Computed values

[PBEsol ΔSCF on r2SCAN+rVV10 geometries] α-cristobalite SiO2(101) with 4.9 single silanols per nm², C atom (in C6H18HfN3; bonded to 3 H and N; one of 2 alike) of the adsorbed product of the step O-Hf(NEtMe)3* + NH3 → O-Hf(NH2)(NEtMe)2* + HNEtMe (earlier: Hf(NEtMe)4 binds at O-H and loses NEtMe as HNEtMe), coverage 0.61 per nm² (remark: not checked against measurements; the product may have lower forms): carbon 1s core-level shift (CLS) from the C site with 3 H and one N as nearest neighbours in an isolated Hf(NEtMe)4 molecule = 0.02 eV
[PBEsol ΔSCF on r2SCAN geometries] 4H-SiC, F dopant on a C site, 4H polytype, charge +3, on the C site with 4 Si at 1.88 to 1.90 Å, atom: C with 4 Si at 1.81 to 1.94 Å, 3.2 Å from the defect (remark: such values missed their lab check): C 1s core-level shift relative to the same site in the perfect crystal = 1.42 eV, C 1s BE shift referenced to the mean over C sites in the pristine host = 1.39 eV
[HSE06 ΔSCF on r2SCAN+rVV10 geometries] OH/H-terminated Si(100)-(2×1) (one of each per dimer, all OH on the same side of the dimer row), C atom (in C2HF3O2; bonded to 3 F and C) of reacted CF3COOH (inserted into a surface Si-Si bond), θ = 0.85 nm⁻² (remark: not checked against measurements; other products may be lower; less sure, as electrons probably drifted into a level that the hole pulls down): C 1s binding energy shift relative to C bonded to 3 F and C in gas-phase CF3COOH = -2.51 eV
[r2SCAN ΔSCF on r2SCAN+rVV10 geometries] Ru(0001), with a quarter layer of O in hcp hollows (2×2), C atom (in C3H7ClSi; bonded to 3 H and C) of reacted Si(nPr)Cl3 (split into C3H7ClSi (on O and Ru) and 2 × Cl (on Ru)), coverage 0.99 per nm² (remark: not checked against measurements; other products may be lower; the hole is probably overscreened in this small cell; a charge-transfer final state, so the main line may lie higher): core-level C 1s binding-energy shift (relative to C bonded to 3 H and C in gaseous Si(nPr)Cl3, after adding the adsorbate-free surface's work function) = -0.99 eV, final-state (screening) part of the C 1s shift (relative to C bonded to 3 H and C in gaseous Si(nPr)Cl3, after adding the adsorbate-free surface's work function) = -1.09 eV
[PBEsol ΔSCF on r2SCAN+rVV10 geometries] bare Rh(111) surface, C atom (bonded to H, C and 2 Co) of intact adsorbed dicobalt hexacarbonyl tert-butylacetylene, θ = 1.01 nm⁻² (remark: not checked against measurements; at best metastable, as a reacted form is lower): core-level C 1s binding-energy shift (relative to C bonded to H, C and 2 Co in gaseous CCTBA, after adding the adsorbate-free surface's work function) = -1.36 eV
[RPBE ΔSCF on r2SCAN+rVV10 geometries] clean RuAl(110) slab, C atom (bonded to 3 H and C; one of 3 alike) of intact adsorbed tBuNH2, θ = 1.00 nm⁻² (remark: not checked against measurements): core-level C 1s binding-energy shift (relative to C bonded to 3 H and C in gaseous tBuNH2, after adding the adsorbate-free surface's work function) = -1.04 eV
[PBEsol ΔSCF on r2SCAN+rVV10 geometries] uncovered, distorted (100) face of TaN in its cubic phase, C atom (bonded to H, 2 C and Hf; one of 5 alike) of intact adsorbed HfCp(NMe2)3, θ = 0.65 nm⁻² (remark: not checked against measurements; the thin slab distorts; the surface is metastable, as it has a lower form; the slab is probably too thin, so it may be 0.4 eV off; a bond of the surface opens; the hole is probably overscreened in this small cell; a charge-transfer final state, so the main line may lie higher): core-level C 1s binding-energy shift (relative to C bonded to H, 2 C and Hf in gaseous HfCp(NMe2)3, after adding the adsorbate-free surface's work function) = -1.29 eV
[HSE06 ΔSCF on r2SCAN+rVV10 geometries] bare InP(110), C atom (in C2H6Ga; bonded to 3 H and Ga; one of 2 alike) of reacted GaMe3 (split into C2H6Ga (on P) and CH3 (on In)), coverage 0.68 per nm² (remark: not checked against measurements; other products may be lower): C 1s core-electron binding energy shift (ΔCEBE) from C attached to 3 H and one Ga in gaseous Me3Ga = -0.74 eV